| compound | space group | case | functional | remark | result |
|---|---|---|---|---|---|
| gaseous Mo(PhEt)(CO)2 | - | name: dicarbonyl(ethylbenzene)molybdenum | binary-encounter-Bethe (BEB) theory on Hartree-Fock orbitals with an ωB97M-V threshold | not checked against measurements | total EI cross section (8 eV) 0.606 Å²; total EI cross section (10 eV) 2.05 Å² |
| SiH3N(C(CH3)(NCH(CH3)2))(CH(CH3)2) adsorbed on Cu(111) | - | - | rev-vdW-DF2 | a lower, chelated state may have been missed | r$_{max}$(Si–H), adsorbate-internal bonds 1.65 Å |
| zero-bias junction of FE Hf$_{0.5}$Zr$_{0.5}$O$_2$(001) (Pca2_1) with Ti-terminated TiN(111) on both sides | - | 8 cation planes thick, ordered alloy, at +1% biaxial strain, rock-salt TiN strained to fit the film, abrupt single-domain model, polarization counted from cubic fluorite | PBEsol with a finer k-mesh on r2SCAN+rVV10 geometries | the same calculation in r2SCAN+rVV10 missed its lab check; includes any change in the interface's bonding | n-type Schottky barrier for P away from the electrode relative to P toward it 0.05 eV |
| Ti_Si near the SiO$_2$/Si$_3$N$_4$ interface | - | 1.1 Å into the amorphous SiO2 from interface 2, at a site bonded to 1 N + 3 O | HSE06 | one site in one model; this method missed its lab check | (0/-1) charge transition level above the a-Si$_3$N$_4$ VBM 2.79 eV; conduction band minimum of amorphous Si$_3$N$_4$ minus the (0/-1) charge transition level 1.65 eV; (0/-1) charge transition level above the a-SiO$_2$ VBM 5.13 eV; conduction band minimum of amorphous SiO$_2$ minus the (0/-1) charge transition level 2.34 eV |
| capacitor at V = 0 (film: wurtzite Ga$_{0.67}$Sc$_{0.33}$N (0001), both electrodes: NiSi$_2$ (111) with Si termination) | - | 8 cation planes thick, ordered alloy with zigzag chains of the rarer cation, fluorite-type NiSi2 strained to fit the film, abrupt single-domain model, at the interface that the polarization points toward | r2SCAN+rVV10 | not checked against measurements | areal density of Sc(film)–Ni(electrode) contacts 1.2 per nm²; shortest Sc(film)–Ni(electrode) distance 2.89 Å; average Sc(film)–Ni(electrode) contact distance 2.89 Å |
| OH-terminated m-HfO$_2$(-111) (terminal OH: 2.3 nm⁻², bridging OH: 2.3 nm⁻²) | - | Mo atom (in Cl3HMoO; bonded to O and 3 Cl, and to 2 O of the surface) of the adsorbed product of the step O-MoCl4* + H2O → O-MoCl3(OH)* + HCl (earlier: MoCl5 binds at O-H and loses Cl as HCl), coverage 0.76 per nm² | PBEsol ΔSCF on r2SCAN+rVV10 geometries | not checked against measurements; the product may have lower forms; about the mean of a spin-split line; functionals disagree widely; less sure for a transition metal in a compound | Mo 3d5/2 chemical shift relative to Mo bonded to 6 C in gas-phase hexacarbonylmolybdenum(0) 1.67 eV |
| HZO | #7 | Si$_{\mathrm{Hf}}$-C$_{\mathrm{O}}$ complex, polar orthorhombic phase, Hf and Zr in alternate (001) planes, charge -1, spin 1/2, on the O site with 2 Hf and 2 Zr at a mean 2.19 Å, about C1 symmetry, nucleus: O with 2 Hf at 2.07 to 2.12 Å and 1 Zr at 2.14 Å, 4.39 Å from the atom with the most spin | r2SCAN on HSE06 geometries | this charge is never the stable one; in a test radical the isotropic part was over 25% off the all-electron value | ¹⁷O Fermi contact term -9.31 MHz; uniaxial hyperfine constant b of the oxygen-17 nucleus (A∥ = a + 2b) -2.50 MHz |
| O_i near the SiO$_2$/4H-SiC(0001) and (000-1) interfaces (structure model 3) | - | 4.6 Å into the 4H-SiC from interface 1, the Si face, (0001), of 4H-SiC against SiO2, bonded to 1 C + 1 Si at charge 0, bonded to 3 Si at charge -2 | HSE06 | one site in one model; one charge is only metastable; this method missed its lab check | thermodynamic charge-state transition energy (0/-1) measured from the valence band top of 4H-SiC 3.46 eV; E$_C$ − ε(0/-1) of 4H-SiC -0.32 eV; (0/-1) charge transition level above the a-SiO$_2$ VBM 5.92 eV; conduction band minimum of amorphous SiO$_2$ minus the (0/-1) charge transition level 1.55 eV |